Computed values

compound; system; functional; remark; result
ZnSe (F-43m) with Ga on 1.56% of the Zn sites (3.4×10²⁰ cm⁻³); periodic array of neutral dopants, at the undoped r2SCAN lattice, no spin-orbit coupling; DFT-r2SCAN; not checked against measurements; "E_F − E_C (rigid-band approximation, undoped host at the same electron concentration) 0.876 eV; Fermi-level density of states N(E_F) for the same number of electrons in rigid host bands 8.8e+20 per eV per cm³"
gaseous Pd(hfac); name: (hexafluoroacetylacetonato)palladium; binary-encounter-Bethe (BEB) theory on G0W0 levels//ωB97X-D3(BJ); not checked against measurements; "electron-impact total ionization cross section (TICS) at 70 eV 23.6 Å²; electron-impact total ionization cross section (TICS) at 100 eV 24.6 Å²; electron-impact total ionization cross section (TICS) at 200 eV 21.8 Å²; electron-impact total ionization cross section (TICS) at 500 eV 14.0 Å²; electron-impact total ionization cross section (TICS) at 1000 eV 8.85 Å²"
HfO2:(Mg,W) in the polar Pca2₁ phase, on 3.12% and 3.12% of cation sites respectively; at zero stress, one Hf30MgWO64 SQS realization, spatially uniform switching, roles of polar and spacer layers exchanged; DFT (LDA); not checked against measurements; "energy barrier for polarization reversal 114.0 meV per formula unit; energy of the switched state relative to the initial state, with the dopant sites unchanged -0.8 meV per formula unit; half of the polarisation reversal 2P_s along the c-axis 56.4 μC cm⁻²"
vacant Al site near the boundary between Al2O3 and Al0.25Ga0.75N(0001); Al0.25Ga0.75N (000-1) N-face against Al2O3, interface 2, 4.1 Å into Al0.25Ga0.75N, site bonded to 4 N; DFT-HSE06; "one site in one model; the defect moves or rebonds away from this site; this method missed its lab check; includes rebonding"; ΔQ between the relaxed geometries of charge states +3 and 0 11.8 amu^½ Å